Computed values

| Formula | Symmetry | Case | Theory | Remark | Result |
|---|---|---|---|---|---|
| alpha-alumina | R-3c, #167 | Cl replacing O complexed with an Al monovacancy, ground-state structure at each charge state q | HSE06 | the supercell may bias an open shell's anisotropy; not checked against measurements | change in defect formation energy at -1.5% volumetric strain under hydrostatic deformation, charge state -1, Fermi level at the VBM 233 meV; change in defect formation energy at +1.5% volumetric strain under hydrostatic deformation, charge state -1, Fermi level at the VBM -242 meV; change in defect formation energy at -2% biaxial strain in the (001) plane for charge state -1, with the Fermi level at the VBM 270 meV; change in defect formation energy at +2% biaxial strain in the (001) plane for charge state -1, with the Fermi level at the VBM -595 meV; strain-induced shift in formation energy for the lowest-energy defect orientation, uniaxial stress along [100], -1% strain, q = -1, E_F = E_VBM -13 meV; strain-induced shift in formation energy for the lowest-energy defect orientation, uniaxial stress along [100], +1% strain, q = -1, E_F = E_VBM -165 meV |
| diamond-cubic Ge | Fd-3m | vacancy of Ge next to interstitial H, in its lowest form at each charge | HSE06 | - | formation energy change ΔE_form of the defect in charge state 0 for a -1.5% hydrostatic change in cell volume -73 meV; formation energy change ΔE_form of the defect in charge state 0 for a +1.5% hydrostatic change in cell volume 54 meV; formation energy shift for q = 0 under -2% in-plane biaxial strain on (001), energetically preferred orientation -364 meV; formation energy shift for q = 0 under +2% in-plane biaxial strain on (001), energetically preferred orientation -28 meV; ΔE_form (-1% strain, uniaxial stress ∥ [110], q = 0, most stable orientation) -152 meV; ΔE_form (+1% strain, uniaxial stress ∥ [110], q = 0, most stable orientation) -19 meV |